Computed values

spinel Cr<sub>2</sub>HgS<sub>4</sub>, element: Cr / r²SCAN+U+V (U and V by linear response) / maximum local magnetic moment (r2SCAN+U+V) 3.08 Bohr magnetons
rhombohedral AcO<sub>6</sub>Ra<sub>2</sub>Sb [R-3] / HSE06 with spin-orbit coupling / calculated energy gap 4.9 eV
rhombohedral AcF<sub>2</sub>LiTe [R3m] / DD-RSH-CAM with spin-orbit coupling / calculated minimum direct energy gap less the fundamental gap with the dielectric-dependent range-separated hybrid DD-RSH-CAM 0.05 eV
chalcopyrite CuBSe2 [I-42d] / r²SCANh / volume 17 Å3/atom
orthorhombic N<sub>2</sub>OSmTa [P2<sub>1</sub>2<sub>1</sub>2<sub>1</sub>] / PBE / density ρ 9.62 g/cc
tetragonal GaNaO<sub>2</sub> [I-42d] / r²SCAN / ΔH<sub>f</sub> -2.1 eV per atom
SmSF [P4/nmm] / PBE / G 51 GPa / Young's modulus E 132 GPa
monoclinic Cl<sub>4</sub>OsSc<sub>4</sub> [C2/c] / r²SCAN / volume 22 Å3/atom
triclinic NOP [P1] / r²SCAN+rVV10 / calculated energy gap 5.6 eV
CrOsO4 [P21212] / r²SCAN+U / site magnetic moment (max.) 2.34 Bohr magnetons / spontaneous magnetization 0.00 T / energy advantage of parallel spin alignment over the best alternative arrangement -108 meV per magnetic atom
orthorhombic As<sub>2</sub>HgRa<sub>2</sub> [Ibam] / HSE06 / calculated minimum direct energy gap 0.97 eV
rhombohedral Cr<sub>4</sub>Ge<sub>2</sub>O<sub>9</sub> [R32] / r²SCAN+U / density ρ 4.77 g/cc / energy above the lowest-energy combination of other phases 27 meV atom⁻¹
tetragonal AuI<sub>2</sub>Li [P-42m] / HSE06 / calculated energy gap 2.4 eV
Yb3Au4 [R-3] / r²SCAN / density ρ 13.85 g/cc / energy above the lowest-energy combination of other phases -19 meV atom⁻¹ / cohesive energy 3.73 eV per atom / total density of states (TDOS) at E<sub>F</sub> 0.69 per eV per atom
monoclinic CaCuFe<sub>2</sub>O<sub>5</sub> [P2<sub>1</sub>/m] / r²SCAN / site magnetic moment (max.) 3.72 Bohr magnetons / spontaneous magnetization 0.00 T / energy advantage of parallel spin alignment over the best alternative arrangement -72 meV per magnetic atom
rhombohedral AsNa<sub>3</sub>S<sub>3</sub> [R3c] / HSE06 / calculated minimum direct energy gap 3.22 eV